DFT results

Within DFT-PBEsol, the C₂GaInV₄(112̄0) surface [No. 187] (4.4 Å thick) is found to have a work function of 4.23 eV.

the Ni₆SnTe₂(100) surface [No. 107] (7.5 Å thick) was studied in HSE12s, where its work function equals 4.57 eV.

Within DFT-r2SCAN, a (100) film of Pt₅Rh (~10 Å thick) is found to have a work function of 5.65 eV.

Within DFT-PBEsol, the (100) surface of SmFeO3 [Pnma] (10.6 Å film) (remark: doubtful) is found to have a work function of 4.62 eV.

Within r2SCAN+SOC, the (10-10) surface of ZrAgAl [P-62m] (11.7 Å film) is found to have a work function of 3.70 eV.

Within DFT-PBEsol, the IrSiTa(110) surface [No. 62] (4.9 Å thick) is found to have a work function of 4.63 eV.

The (010) surface of LaYPd2In4 [Amm2] (9.1 Å film) was studied in DFT-HSE06, where its work function equals 3.86 eV.

The (100) surface of Sc5GaTe4 [I4/m] (9.1 Å film) was studied in DFT-HSE06, where its work function equals 3.20 eV.